Calculated properties

TaNbO5 (space group Pmn21) (+2% uniaxial strain along [001]) was studied in PBE, where its ΔE vs. the undeformed cell equals 3.495 meV per atom and its stress along the uniaxial loading direction (positive for tension) equals 4.040 GPa. ordered WS₀.₇₅Se₁.₂₅ (space group P3m1, No. 156) (biaxial ε∥ = +1.5%, (0001) plane) was studied in GFN1-xTB (tight binding), where its ΔE vs. the undeformed cell equals 5.314 meV per atom and its average in-plane stress (tensile positive) equals 3.056 GPa. Within PBE, a free-standing 2D crystal of GeGaSbTe₄ (in-plane strain: +3.6%, biaxial) is found to have a ΔE vs. the undeformed cell of 16.66 meV per atom and a mean in-plane stress (σxx + σyy)/2 (negative in compression) of 3.186 N/m. Within MACE-MPA-0 (machine-learned potential), Na₄MoWO₈ (space group F-43m, No. 216) (+1.2% uniaxial deformation along [110]) is found to have a ΔE vs. the undeformed cell of 0.428 meV per atom and a stress along the uniaxial loading direction (positive for tension) of 0.792 GPa. SnGeSi₂O₈ (space group P2/m, No. 10) (+2.4% (001) biaxial strain, out-of-plane dimension fixed) was studied in MACE-MPA-0+D3(BJ) (machine-learned potential), where its ΔE vs. the undeformed cell equals 18.61 meV per atom and its average in-plane stress (tensile positive) equals 12.63 GPa. Within PBE, ordered AlAs₀.₅Sb₀.₅ (space group R3m, No. 160) (biaxial ε∥ = -1%, (11-20) plane) is found to have a ΔE vs. the undeformed cell of 2.147 meV per atom and an average in-plane stress (tensile positive) of -1.226 GPa. Within GFN1-xTB (tight binding), ordered InAs₀.₅P₀.₅ (space group P-4m2, No. 115) (biaxial ε∥ = +2.4%, (001) plane) is found to have a ΔE vs. the undeformed cell of 5.751 meV per atom and an average in-plane stress (tensile positive) of 1.400 GPa. Within PET-OMat-S (machine-learned potential), CaCdZnS₃ (space group P3m1, No. 156) (+2% (0001) biaxial strain, out-of-plane dimension fixed) is found to have a ΔE vs. the undeformed cell of 6.519 meV per atom and an average in-plane stress (tensile positive) of 1.951 GPa. Within PET-OMAD-S (machine-learned potential), Ni₆SbTe₂ (space group I4mm, No. 107) (sheared by +3.38% between the [001] and [100] axes) is found to have a ΔE vs. the undeformed cell of 2.672 meV per atom and a shearing stress (τ) of 1.710 GPa. SnGe₄S₂Se₃ (space group R3m, No. 160) (biaxial ε∥ = +2%, (10-10) plane) was studied in LDA, where its ΔE vs. the undeformed cell equals 4.414 meV per atom and its average in-plane stress (tensile positive) equals 1.705 GPa. Within LDA, ordered Hg₀.₇₅Zn₀.₂₅Te (space group P-4m2, No. 115) (biaxial ε∥ = +1.2%, (001) plane) is found to have a ΔE vs. the undeformed cell of 1.289 meV per atom and an average in-plane stress (tensile positive) of 0.544 GPa. Within PET-OMat-S (machine-learned potential), PX-phase PTO (biaxial ε∥ = -1.5%, (001) plane) is found to have a ΔE vs. the undeformed cell of 1.692 meV per atom and an average in-plane stress (tensile positive) of -1.265 GPa.